DFT results

Calculations on the Al<sub>i</sub> defect in α-Si<sub>3</sub>N<sub>4</sub> in P31c, No. 159 (in the growth that favours it most) with r²SCAN with HSE06 band edges yield a formation energy with Fermi level in mid gap of 5.25 eV.

With r²SCAN+rVV10 with HSE06 band edges, we obtain for the Fe<sub>Si</sub> defect in Si<sub>2</sub>Se<sub>3</sub>S in Cm, No. 8 (in the growth that favours it most) (remark: further charges may be stable) a formation energy with Fermi level in mid gap of 0.82 eV.